| crystal | space group | theory | result |
|---|---|---|---|
| V2HfO6 | C2/m | PBEsol+DMFT at 600 K | magnetic ions' share of the states at the poorer edge of the gap by DMFT, taken as 0 if there is no gap or a wide band sets it 80 % |
| Al9Si2O19B | Cm | r2SCAN | density 3.12 g/cm³; energy above competing phases 12 meV/atom; cohesive energy 6.48 eV/atom |